formula  symmetry  case  method  result
orthorhombic Al2 Ga1 Ru3  No. 65  (010) slab, 6.3-Å-thick slab  DFT (LDA)  electron work function 5.04 eV
monoclinic Ga2 O7 V2  No. 12  -  hybrid DFT (HSE06)  net magnetic moment μ 0.18 Bohr magnetons per atom